Crystal	Space group	Method	Result	experimental value
Hf2Zr3Ir3N	P6_3/mcm, hexagonal	PBEsol, quasi-harmonic to first order	orientationally averaged linear TEC α at room temperature (GGA-PBEsol) 9.1 ppm/°C; PBEsol mean coefficient of linear thermal expansion (CLTE) between 300 and 1000 K 9.6 ppm/°C; PBEsol Grüneisen parameter γ at room temperature 2.30; (∂P/∂T)_V at room temperature from PBEsol 5.44 MPa/K	-
MnP-type palladium monogermanide	-	PBEsol, quasi-harmonic to first order	orientationally averaged linear TEC α at room temperature (GGA-PBEsol) 11.9 ppm/°C; PBEsol mean coefficient of linear thermal expansion (CLTE) between 300 and 1000 K 12.4 ppm/°C; PBEsol Grüneisen parameter γ at room temperature 2.02	-
CsLiBrCl	P4/nmm, tetragonal	PBEsol, quasi-harmonic to first order	orientationally averaged linear TEC α at room temperature (GGA-PBEsol) 55.5 ppm/°C; PBEsol Grüneisen parameter γ at room temperature 2.00; (∂P/∂T)_V at room temperature from PBEsol 2.67 MPa/K	-
YbRu2Si2	I4/mmm, tetragonal	PBEsol, quasi-harmonic to first order	orientationally averaged linear TEC α at room temperature (GGA-PBEsol) 7.0 ppm/°C; PBEsol mean coefficient of linear thermal expansion (CLTE) between 300 and 1000 K 7.6 ppm/°C; PBEsol Grüneisen parameter γ at room temperature 1.30; (∂P/∂T)_V at room temperature from PBEsol 3.03 MPa/K	-
Ga2Al4Si5P5	R3m	PBEsol, quasi-harmonic to first order	orientationally averaged linear TEC α at room temperature (GGA-PBEsol) 2.2 ppm/°C; PBEsol mean coefficient of linear thermal expansion (CLTE) between 300 and 1000 K 3.2 ppm/°C; PBEsol Grüneisen parameter γ at room temperature 0.32; (∂P/∂T)_V at room temperature from PBEsol 0.55 MPa/K	-
YbAg2	Imma, orthorhombic	PBEsol, quasi-harmonic to first order	orientationally averaged linear TEC α at room temperature (GGA-PBEsol) 15.7 ppm/°C; PBEsol mean coefficient of linear thermal expansion (CLTE) between 300 and 1000 K 16.1 ppm/°C; PBEsol Grüneisen parameter γ at room temperature 1.55; (∂P/∂T)_V at room temperature from PBEsol 3.00 MPa/K	-
Y4Se3S3	R32, rhombohedral	PBEsol, quasi-harmonic to first order	orientationally averaged linear TEC α at room temperature (GGA-PBEsol) 6.1 ppm/°C; PBEsol mean coefficient of linear thermal expansion (CLTE) between 300 and 1000 K 6.6 ppm/°C; PBEsol Grüneisen parameter γ at room temperature 0.85	-
CaCdGe	P-62m, hexagonal	PBEsol, quasi-harmonic to first order	orientationally averaged linear TEC α at room temperature (GGA-PBEsol) 18.3 ppm/°C; PBEsol Grüneisen parameter γ at room temperature 1.69	-
Y2Ru3Si5	Ibam	PBEsol, quasi-harmonic to first order	orientationally averaged linear TEC α at room temperature (GGA-PBEsol) 7.7 ppm/°C; PBEsol mean coefficient of linear thermal expansion (CLTE) between 300 and 1000 K 8.4 ppm/°C; PBEsol Grüneisen parameter γ at room temperature 1.66; (∂P/∂T)_V at room temperature from PBEsol 3.84 MPa/K	-
K3Cu3P2	R-3m, rhombohedral	PBEsol, quasi-harmonic to first order	orientationally averaged linear TEC α at room temperature (GGA-PBEsol) 29.8 ppm/°C; PBEsol Grüneisen parameter γ at room temperature 1.50; (∂P/∂T)_V at room temperature from PBEsol 2.59 MPa/K	-
hexagonal zirconium monoxide	-	PBEsol, quasi-harmonic to first order	orientationally averaged linear TEC α at room temperature (GGA-PBEsol) 6.5 ppm/°C; PBEsol mean coefficient of linear thermal expansion (CLTE) between 300 and 1000 K 7.7 ppm/°C; PBEsol Grüneisen parameter γ at room temperature 1.55	-
NdNbO4	C2/c	PBEsol, quasi-harmonic to first order	orientationally averaged linear TEC α at room temperature (GGA-PBEsol) 11.2 ppm/°C; PBEsol mean coefficient of linear thermal expansion (CLTE) between 300 and 1000 K 12.3 ppm/°C; PBEsol Grüneisen parameter γ at room temperature 1.77; (∂P/∂T)_V at room temperature from PBEsol 4.31 MPa/K	linear thermal expansion coefficient 10.3 10⁻⁶/K (fergusonite, dilatometry)